Computed values

At the LDA level, ordered Zr0.25Hf0.75O2 in Cmmm (+3.6% shear strain between [001] and [100]) shows a calculated smallest direct gap of 3.460 eV.
According to LAK, ScTaO4 in P-4m2 (at 10 GPa) has a hole mass (harmonic mean over directions) of 1.116 m_e.
At the SCAN level, Si4C3Ge in Amm2 shows an energy of formation of 0.18 eV per atom.
According to r2SCAN, a sheet of B2PN (+3% biaxial strain in its plane) has a lowest optical phonon at the zone centre (negative if imaginary) of 159.8 cm⁻¹.
At the LDA level, siderite (FeCO3) in R-3c (-0.8% biaxial strain in the (0001) plane) shows a net moment of 0.80 μB per atom.
According to PBE, LaLuNi2O6 in Imm2 (no spin) has a volume of 11.1 Å³ per atom.
According to PBEsol, SrAl2HfO6 in R32 has a volume of 10.2 Å³ per atom.
According to MACE-MPA-0 (machine-learned potential), Mo5B6 in Cmmm (-3% biaxial strain in the (001) plane) has a volume of 9.7 Å³ per atom.